GeHfO8Si2 (space group No. 82) by SevenNet-0 (machine-learned potential) → lowest optical phonon at the zone centre (negative if imaginary) -94.13 cm⁻¹
B6La (space group No. 221), pressurized to 2 GPa by MACE-MPA-0 (machine-learned potential) → lowest optical phonon at the zone centre (negative if imaginary) 166.7 cm⁻¹
Si3Sn (space group No. 156) by GFN1-xTB (tight binding) → lowest optical phonon at the zone centre (negative if imaginary) 39.71 cm⁻¹
Se2Te3Zn5 (space group No. 8) by PET-OMAD-S (machine-learned potential) → lowest optical phonon at the zone centre (negative if imaginary) 47.95 cm⁻¹
TiRuCN (space group R3m) by PET-MAD-S 1.6 (machine-learned potential) → lowest optical phonon at the zone centre (negative if imaginary) 127.5 cm⁻¹
Mn4Ti2VW (space group No. 166) by PET-OMat-S (machine-learned potential) → lowest optical phonon at the zone centre (negative if imaginary) 159.3 cm⁻¹
layered hexagonal AlN, -1.5% (10-10) biaxial strain by r2SCAN → lowest optical phonon at the zone centre (negative if imaginary) 340.6 cm⁻¹, mean electronic relative permittivity 4.276, long-wavelength refractive index (mean over directions) 2.068; vs observed: unstrained AlN (P63mc): electronic permittivity 4.6; unstrained AlN (wurtzite, P63mc): refractive index 2.2 (300 K)
O6Sr2TiZr (space group No. 225) by MACE-MPA-0 (machine-learned potential) → lowest optical phonon at the zone centre (negative if imaginary) -140.8 cm⁻¹
AgBiS2 (space group No. 166), +2.4% axial strain in the [11-20] direction by PBEsol → lowest optical phonon at the zone centre (negative if imaginary) 64.04 cm⁻¹
L12 Pt3Sc by PBE → lowest optical phonon at the zone centre (negative if imaginary) 116.3 cm⁻¹
Be3Mg3S8Zn2 (space group No. 12) by MACE-MPA-0+D3(BJ) (machine-learned potential) → lowest optical phonon at the zone centre (negative if imaginary) -64.32 cm⁻¹
Zn2SSe (space group R3m), -0.8% uniaxial strain along [0001] by PBEsol → lowest optical phonon at the zone centre (negative if imaginary) 61.02 cm⁻¹
SnGe2O6 (space group C222) by SevenNet-0 (machine-learned potential) → lowest optical phonon at the zone centre (negative if imaginary) -116.4 cm⁻¹
O4SiZr (space group No. 186) by rigid-ion Morse (force field) → lowest optical phonon at the zone centre (negative if imaginary) 13.67 cm⁻¹
Ga2AlAs3 (space group P3m1) by GFN1-xTB (tight binding) → lowest optical phonon at the zone centre (negative if imaginary) 42.77 cm⁻¹
CdLiO4P (space group No. 82) by PBE → lowest optical phonon at the zone centre (negative if imaginary) 132.0 cm⁻¹, mean electronic relative permittivity 2.777, long-wavelength refractive index (mean over directions) 1.666, birefringence (extraordinary less ordinary index) 0.015